DFT results

Q: What does ωB97M-V//ωB97X-D3(BJ) give for the gas-phase dissociative ionization e⁻ + HfF(NMe2) → Hf(NMe2)⁺ + F + 2 e⁻ (remark: not checked against measurements)?
A: The thermochemical threshold at 0 K is 12.71 eV.

Q: What does CCSD(T)//ωB97X-D3(BJ) give for the gas-phase electron-impact dissociative ionization MgFCl + e⁻ → F⁺ + MgCl + 2e⁻ (remark: not checked against measurements)?
A: The thermochemical threshold at 0 K is 23.37 eV.

Task: estimate the PBE0-D3(BJ)//ωB97X-D3(BJ) result for the gas-phase dissociative electron attachment e⁻ + GeMeCl3 → GeMeCl2 + Cl⁻ (remark: not checked against measurements).
Answer: thermochemical threshold at 0 K 0.45 eV

Q: What does PBE0-D3(BJ)//ωB97X-D3(BJ) give for the gas-phase dissociative electron attachment e⁻ + InMe(OAc) → In(OAc) + CH3⁻ (remark: not checked against measurements)?
A: The thermochemical threshold at 0 K is 0.82 eV.

Task: estimate the PBE0-D3(BJ)//ωB97X-D3(BJ) result for the dissociative attachment process e + TaO(NH2) → O + Ta(NH2)⁻ in the gas phase (remark: not checked against measurements).
Answer: thermochemical threshold at 0 K 7.62 eV

Task: estimate the r2SCAN-D4//ωB97X-D3(BJ) result for the gas-phase dissociative ionization e⁻ + Si(NMe2)(OH) → Si(OH) + NMe2⁺ + 2 e⁻ (remark: not checked against measurements; a ground state's spin is unsure; the ion is taken intact, though it has a lower isomer).
Answer: thermochemical threshold at 0 K 12.39 eV

Task: estimate the B2GP-PLYP-D3(BJ)//ωB97X-D3(BJ) result for the gas-phase dissociative electron attachment e⁻ + InMe(OMe) → In(OMe)⁻ + CH3 (remark: not checked against measurements).
Answer: thermochemical threshold at 0 K 0.45 eV

Task: estimate the ωB97M-V//ωB97X-D3(BJ) result for the gas-phase ion-pair formation e⁻ + n-C6H14 → nBu⁺ (rearranged) + C2H5⁻ + e⁻ (parent molecule: hexane) (remark: not checked against measurements).
Answer: thermochemical threshold at 0 K 10.91 eV

Task: estimate the r2SCAN-D4//ωB97X-D3(BJ) result for the loss of I⁻ from SiHBrI on gas-phase electron attachment to leave neutral SiHBr (remark: not checked against measurements).
Answer: thermochemical threshold at 0 K -0.77 eV

Task: estimate the CCSD(T)//ωB97X-D3(BJ) result for the gas-phase dissociative ionization e⁻ + ReO2(NMe2) → ReO(NMe2) + O⁺ + 2 e⁻ (remark: not checked against measurements; a large triples correction).
Answer: thermochemical threshold at 0 K 20.86 eV

Q: What does B2GP-PLYP-D3(BJ)//ωB97X-D3(BJ) give for the dissociative attachment process e + SiF3Br → Br + SiF3⁻ in the gas phase (remark: not checked against measurements)?
A: The thermochemical threshold at 0 K is 1.86 eV.

Q: What does B2GP-PLYP-D3(BJ)//ωB97X-D3(BJ) give for the polar dissociation of an isolated CFBrI molecule to CFBr⁺ and I⁻ by electron impact (remark: not checked against measurements)?
A: The thermochemical threshold at 0 K is 8.16 eV.

Task: estimate the CCSD(T)//ωB97X-D3(BJ) result for the gas-phase ion-pair formation e⁻ + AlH3(NCMe) → AlH2(NCMe)⁺ + H⁻ + e⁻ (NCMe: acetonitrile) (remark: not checked against measurements).
Answer: thermochemical threshold at 0 K 8.15 eV

Task: estimate the ωB97M-V//ωB97X-D3(BJ) result for the gas-phase dissociative ionization e⁻ + CrO2HEt → CrO2Et + H⁺ + 2 e⁻ (remark: not checked against measurements; unsure, as CCSD(T) disagrees; the double hybrid and the other functionals disagree).
Answer: thermochemical threshold at 0 K 15.51 eV

Task: estimate the B2GP-PLYP-D3(BJ)//ωB97X-D3(BJ) result for the gas-phase ion-pair formation e⁻ + SnMeF → SnF⁺ + CH3⁻ + e⁻ (remark: not checked against measurements).
Answer: thermochemical threshold at 0 K 9.63 eV

Task: estimate the r2SCAN-D4//ωB97X-D3(BJ) result for the gas-phase ion-pair formation e⁻ + GeMe3Et → GeMe3⁺ + C2H5⁻ + e⁻ (remark: not checked against measurements).
Answer: thermochemical threshold at 0 K 9.78 eV

Q: What does ωB97M-V//ωB97X-D3(BJ) give for the gas-phase dissociative electron attachment e⁻ + Ge(allyl)Cl3 → Ge(allyl)Cl2⁻ + Cl (remark: not checked against measurements)?
A: The thermochemical threshold at 0 K is 0.88 eV.

Task: estimate the CCSD(T)//ωB97X-D3(BJ) result for the gas-phase electron-impact dissociative ionization ZrOF + e⁻ → F⁺ + ZrO + 2e⁻ (remark: not checked against measurements; a ground state's spin is unsure).
Answer: thermochemical threshold at 0 K 23.58 eV

Task: estimate the ωB97M-V//ωB97X-D3(BJ) result for the gas-phase dissociative electron attachment e⁻ + ScCp2 → ScCp⁻ + Cp (remark: not checked against measurements).
Answer: thermochemical threshold at 0 K 3.90 eV

Task: estimate the B2GP-PLYP-D3(BJ)//ωB97X-D3(BJ) result for the gas-phase dissociative electron attachment e⁻ + Ta(NtBu)H2 → Ta(NtBu)H⁻ + H (remark: not checked against measurements; spin-contaminated).
Answer: thermochemical threshold at 0 K 2.37 eV

Task: estimate the PBE0-D3(BJ)//ωB97X-D3(BJ) result for the gas-phase dissociative electron attachment e⁻ + 1,4-C6H4(NH2)2 → C6H6N⁻ (SMILES Nc1cc[c]cc1) + NH2 (parent molecule: 1,4-diaminobenzene) (remark: not checked against measurements).
Answer: thermochemical threshold at 0 K 3.55 eV

Task: estimate the PBE0-D3(BJ)//ωB97X-D3(BJ) result for the gas-phase ion-pair formation e⁻ + (CH2SiCl2)2 → C2H4Cl3Si2⁺ (SMILES Cl[Si]1C[Si](Cl)(Cl)C1) (rearranged) + Cl⁻ + e⁻ (parent molecule: 1,1,3,3-tetrachloro-1,3-disilacyclobutane) (remark: not checked against measurements).
Answer: thermochemical threshold at 0 K 8.34 eV

Task: estimate the B2GP-PLYP-D3(BJ)//ωB97X-D3(BJ) result for the dissociative attachment process e + NOI → I + NO⁻ in the gas phase (remark: not checked against measurements).
Answer: thermochemical threshold at 0 K 0.50 eV

Q: What does ωB97M-V//ωB97X-D3(BJ) give for the gas-phase dissociative ionization e⁻ + Si(OH)2(OMe) → Si(OH)2⁺ + OCH3 + 2 e⁻ (remark: not checked against measurements)?
A: The thermochemical threshold at 0 K is 11.74 eV.

Task: estimate the PBE0-D3(BJ)//ωB97X-D3(BJ) result for the gas-phase ion-pair formation e⁻ + InMeBr → InBr⁺ + CH3⁻ + e⁻ (remark: not checked against measurements).
Answer: thermochemical threshold at 0 K 9.86 eV

Q: What does CCSD(T)//ωB97X-D3(BJ) give for the polar dissociation of an isolated GeF2(NH2) molecule to GeF(NH2)⁺ and F⁻ by electron impact (remark: not checked against measurements)?
A: The thermochemical threshold at 0 K is 9.51 eV.

Task: estimate the ωB97M-V//ωB97X-D3(BJ) result for the gas-phase dissociative ionization e⁻ + ZnMeCl → ZnMe + Cl⁺ + 2 e⁻ (remark: not checked against measurements).
Answer: thermochemical threshold at 0 K 17.69 eV

Q: What does PBE0-D3(BJ)//ωB97X-D3(BJ) give for the gas-phase dissociative electron attachment e⁻ + Zn(GeH3)Cl → Zn(GeH3) + Cl⁻ (remark: not checked against measurements)?
A: The thermochemical threshold at 0 K is 0.95 eV.

Task: estimate the r2SCAN-D4//ωB97X-D3(BJ) result for the reaction Ti(OH)3(g) + e⁻ → Ti(OH)2(g) + OH⁻(g) (remark: not checked against measurements).
Answer: thermochemical threshold at 0 K 3.50 eV

Q: What does ωB97M-V//ωB97X-D3(BJ) give for the gas-phase ion-pair formation e⁻ + GeHMe3 → GeMe3⁺ + H⁻ + e⁻ (remark: not checked against measurements)?
A: The thermochemical threshold at 0 K is 9.08 eV.

Q: What does B2GP-PLYP-D3(BJ)//ωB97X-D3(BJ) give for the gas-phase electron-impact dissociative ionization WHF3 + e⁻ → H⁺ + WF3 + 2e⁻ (remark: not checked against measurements; a ground state's spin is unsure)?
A: The thermochemical threshold at 0 K is 16.38 eV.

Task: estimate the ωB97M-V//ωB97X-D3(BJ) result for the reaction GeOBr(g) + e⁻ → GeBr⁺(g) + O(g) + 2e⁻ (remark: not checked against measurements).
Answer: thermochemical threshold at 0 K 11.23 eV